Simulation summary

We ran RPBE//rev-vdW-DF2 on the reaction Co(CO)3(NO)(g) → Co(s) + 3 CO(g) + NO(g) (remark: this method missed its lab check, putting depositions too far uphill) and found that its electronic energy of reaction is 3.52 eV, its free energy of reaction, ΔG_r, at 200 °C and a partial pressure of 1 bar for each gas is 1.32 eV, its free energy of reaction, ΔG_r, at 300 °C and a partial pressure of 1 bar for each gas is 0.90 eV and its free energy of reaction, ΔG_r, at 400 °C and a partial pressure of 1 bar for each gas is 0.49 eV.